DFT-PBE gives Cs$_2$GeCl$_3$I$_3$ [R3m, rhombohedral] (uniaxial ε_[0001] = +1.5%, ε$_⊥$ = 0) a calculated VBM–CBM gap of 0.48 eV.
TPSS gives Be12Zr [I4/mmm] a calculated VBM–CBM gap of 0.00 eV.
DFT-r2SCAN predicts that AgCu$_2$Al [R$\bar{3}$m, rhombohedral] (at a pressure of 4 GPa) has a calculated VBM–CBM gap of 0.00 eV.
r2SCAN+D3(BJ) predicts that CuIn$_3$ [P6$_3$/mmc, hexagonal] has a calculated VBM–CBM gap of 0.00 eV.
TPSS predicts that RhNi2Al6 [C2/m] (at 15 GPa) has a calculated VBM–CBM gap of 0.00 eV.
MS2 gives V$_2$CO [P$\bar{6}$m2, hexagonal] a calculated VBM–CBM gap of 0.00 eV.
DFT-HSE06 gives ordered PbZr$_{0.5}$Ti$_{0.5}$O$_3$ [Pmm2, orthorhombic] (biaxial ε$_∥$ = +1%, (100) plane) a calculated VBM–CBM gap of 3.43 eV.
DFT-PBE gives Fe$_3$Co$_2$Ni [Cmmm, orthorhombic] (uniaxial strain ε = -1% along [010]) a calculated VBM–CBM gap of 0.00 eV.
DFT-r2SCAN gives TiSiC2 [P-6m2] a calculated VBM–CBM gap of 0.00 eV.
HSE06@PBE predicts that BeCl$_2$ [Fm$\bar{3}$m, cubic] has a calculated VBM–CBM gap of 3.18 eV.
mBJ gives CdHg2Zn2S5 [Imm2] (+1.5% biaxial strain in the (010) plane) a calculated VBM–CBM gap of 1.87 eV.
PBE+D3(BJ) gives NbWS$_2$Te$_2$ [P3m1, trigonal] (uniaxial strain ε = -1% along [1$\bar{1}$00]) a calculated VBM–CBM gap of 0.00 eV.